- gas-phase dissociative electron attachment e⁻ + SeCl(OMe) → Se(OMe) + Cl⁻: PBE0-D3(BJ)//ωB97X-D3(BJ) (remark: not checked against measurements) thermochemical threshold energy at 0 K -0.83 eV
- the gas-phase ion-pair formation e⁻ + ReO2(NMe2) → ReO2⁻ + NMe2⁺ + e⁻: CCSD(T)//ωB97X-D3(BJ) (remark: not checked against measurements; some of this molecule's thresholds have a large triples correction; a ground state's spin is unsure; the ion is taken intact, though it has a lower isomer) thermochemical threshold energy at 0 K 11.01 eV
- the gas-phase dissociative ionization e⁻ + Mo(MeCp)(CO)2(NO) → Mo(MeCp)(CO)(NO) + CO⁺ + 2 e⁻: r2SCAN-D4//ωB97X-D3(BJ) (remark: not checked against measurements) thermochemical threshold energy at 0 K 16.25 eV
- gas-phase dissociative electron attachment e⁻ + BuPO3H2 → CH2CH2P(O)(OH)2⁻ (rearranged) + C2H5, parent molecule: butylphosphonic acid: B2GP-PLYP-D3(BJ)//ωB97X-D3(BJ) (remark: not checked against measurements) thermochemical threshold energy at 0 K 0.22 eV
- the gas-phase dissociative electron attachment e⁻ + AlMe2(SH) → AlMe2 + SH⁻: ωB97M-V//ωB97X-D3(BJ) (remark: not checked against measurements) thermochemical threshold energy at 0 K 2.02 eV
- gas-phase dissociative ionization e⁻ + ZnMe(nPr) → Zn(nPr) + CH3⁺ + 2 e⁻: ωB97M-V//ωB97X-D3(BJ) (remark: not checked against measurements) thermochemical threshold energy at 0 K 12.84 eV
- the gas-phase dissociative electron attachment e⁻ + LuBr2 → LuBr⁻ + Br: ωB97M-V//ωB97X-D3(BJ) (remark: not checked against measurements) thermochemical threshold energy at 0 K 3.40 eV
- gas-phase electron-impact dissociative ionization e + BH(NH2) → B(NH2)⁺ + H + 2e: B2GP-PLYP-D3(BJ)//ωB97X-D3(BJ) (remark: not checked against measurements) thermochemical threshold energy at 0 K 11.85 eV
- process SiF2(NH2)(g) + e⁻ → SiF(NH2)(g) + F⁺(g) + 2e⁻: PBE0-D3(BJ)//ωB97X-D3(BJ) (remark: not checked against measurements) thermochemical threshold energy at 0 K 21.97 eV
- gas-phase dissociative electron attachment e⁻ + ZnEt(NHtBu) → ZnEt + NHtBu⁻: r2SCAN-D4//ωB97X-D3(BJ) (remark: not checked against measurements) thermochemical threshold energy at 0 K 2.48 eV
- the gas-phase ion-pair formation e⁻ + ReO → Re⁺ + O⁻ + e⁻: B2GP-PLYP-D3(BJ)//ωB97X-D3(BJ) (remark: not checked against measurements; a ground state's spin is unsure; lacks the spin-orbit correction) thermochemical threshold energy at 0 K 11.51 eV
- gas-phase negative ion production via e⁻ + CH2=CHCN → CHCHCN + H⁻, parent molecule: acrylonitrile: CCSD(T)//ωB97X-D3(BJ) (remark: not checked against measurements) thermochemical threshold energy at 0 K 4.11 eV